Calculated properties

compound  space group  system  method  density of states N(E) averaged over approximately E$_F$ ± 0.4 eV [states/eV per atom]
La-Y-Pd-Ga compound LaYPd$_5$Ga$_2$  P4/mmm  Pb$_{Ga}$ defect, 1/8 substitution  DFT (PBEsol)  0.490